DFT results

With r²SCAN, we obtain for rhombohedral Cs2LiAl3F12 (R-3m) a ΔE_f of -3.7 eV atom⁻¹.
With HSE, we obtain for monoclinic BiScO4 (P2/c) (spin polarisation off) a ΔE_f of -2.0 eV atom⁻¹.
Calculations on monoclinic Li4MnFe3O8 (C2/m) with r2SCAN+U yield a ΔE_f of -2.0 eV atom⁻¹.
Calculations on orthorhombic BaIn2Te4 (Cccm) with HSE yield a ΔE_f of -1.0 eV atom⁻¹.
With r²SCAN, we obtain for monoclinic Mg2RuSi2 (C2/m) a ΔE_f of -0.4 eV atom⁻¹.
Calculations on orthorhombic BaPd2Sn (Pnma) with r2SCAN+rVV10 yield a ΔE_f of -0.7 eV atom⁻¹.
Calculations on Ag2MgSnTe4 (I-42m) with r²SCAN yield a ΔE_f of -0.4 eV atom⁻¹.
Calculations on orthorhombic Zn4MnSe4S (Imm2) with r²SCAN yield a ΔE_f of -0.9 eV atom⁻¹.
Calculations on trigonal BaCu2GeSe4 (P3121) with r²SCAN yield a ΔE_f of -0.8 eV atom⁻¹.
With r2SCAN+rVV10, we obtain for AgTe2 (Pa-3) a ΔE_f of 0.0 eV atom⁻¹.
Calculations on B2 NiGa (Pm-3m) with revTPSS yield a ΔE_f of -0.5 eV atom⁻¹. When it is measured, the formation enthalpy is -91 kJ/mol, or -0.47 eV/atom (B2).
Calculations on monoclinic Mg4ZnSe5 (P21) with r²SCAN yield a ΔE_f of -1.3 eV atom⁻¹.
Calculations on monoclinic Ca5ZnO6 (C2/m) with r²SCAN yield a ΔE_f of -2.9 eV atom⁻¹.
With B3LYP, we obtain for chalcopyrite copper aluminum telluride a ΔE_f of -0.6 eV atom⁻¹.
Calculations on cubic Li2CuGa (F-43m) with r²SCAN yield a ΔE_f of -0.3 eV atom⁻¹.
With r2SCAN+rVV10, we obtain for orthorhombic LiLa2Te3 (Immm) a ΔE_f of -1.7 eV atom⁻¹.